CdC$_2$Br$_2$ [P$\bar{3}$m1]
functional: r²SCAN+D4
cell volume per atom: 22 Å^3/atom

TiNiGe(210) slab [Pnma], without spin polarization
functional: DFT (r2SCAN)
vacuum work function: 4.6 eV